{"compound": "LiFeF₆", "space_group": "P312", "method": "GAM", "wavenumber of the lowest-lying optical phonon at the Brillouin zone centre (negative if imaginary) [cm⁻¹]": 103.1}
{"compound": "CoNiSn4", "space_group": "P4/mmm", "method": "HISS", "density of states within about 0.2 eV of the Fermi energy [states/eV per atom]": 0.227}
{"compound": "Hf₂WSn₃", "space_group": "R3̄m", "method": "DFT (PBEsol)", "bulk elastic modulus [GPa]": 133}
{"compound": "NbPt", "space_group": "Amm2", "system": "under uniaxial strain of -0.5% in the [001] direction", "method": "r2SCAN meta-GGA", "longest Nb–neighbour distance in the first coordination sphere [Å]": 3.046}